Cd3SbCl3 [Pm] was studied in hybrid DFT (HSE06), where its theoretical minimum direct band gap equals 1.243 eV, its Hill shear modulus equals 6.40 GPa, its aggregate Young's modulus Y (VRH) equals 16.87 GPa, its Poisson's ratio (Voigt–Reuss–Hill average) equals 0.318, its isotropic aggregate VP equals 2.534 km s⁻¹ and its shear sound speed (polycrystalline) equals 1.309 km s⁻¹. Pb3Zn2S2Te3 [Imm2] (lattice parameters set to Cd3Zn2S2Te3 values) was studied in HISS, where its theoretical minimum direct band gap equals 0.607 eV.